Simulation summary

When Nb₂NiS₆ (space group C2/m) is calculated with r²SCAN+rVV10, the permittivity at 633 nm (ε1) is 12 and the permittivity at 633 nm (ε2) is 7.5.